First-principles data

We ran r2SCAN on Th2TcAl3 (P63/mmc) and found that its net magnetic moment μ is 0.00 μB per atom.

We ran r2SCAN on ScAlCO (R-3m) and found that its net magnetic moment μ is 0.00 μB per atom.

We ran r2SCAN on In<sub>4</sub>Pt<sub>2</sub>Ba (Pnma) and found that its net magnetic moment μ is 0.00 μB per atom.

We ran r²SCAN+rVV10 on CuBaSb (P6<sub>3</sub>/mmc) and found that its net magnetic moment μ is 0.00 μB per atom.

We ran r2SCAN on Ac<sub>3</sub>La (P6<sub>3</sub>/mmc) (remark: the magnetic order is undecided) and found that its net magnetic moment μ is 0.36 μB per atom.

When LiGeF<sub>5</sub> (C2/c) is calculated with r2SCAN, the net magnetic moment μ is 0.00 μB per atom.

When CoAg<sub>3</sub>F<sub>6</sub> (P2<sub>1</sub>/c) is calculated with r²SCAN+U, the net magnetic moment μ is 0.00 μB per atom.

When ordered Ge<sub>0.125</sub>Si<sub>0.875</sub> (P-43m) is calculated with r2SCAN, the net magnetic moment μ is 0.00 μB per atom.